Computed values

## baddeleyite-type hafnium oxide, complex of carbon on the oxygen site and calcium on the hafnium site (C(O)–Ca(Hf)), charge 0, spin 1, on the O site with 3 Hf at a mean 2.08 Å, about C1 symmetry, nucleus: Hf with 6 O at 2.02 to 2.28 Å and 1 C at 2.51 Å, 2.51 Å from the atom with the most spin
PBEsol on HSE06 geometries results
Voronoi atomic spin population ρ: 0.084 electrons